DFT results

1. BaSm2CoO5 [Immm], (013) surface, ending in CoO over O, from the bulk band edges: HSE06 (remark: 4f levels left out) electron affinity 1.68 eV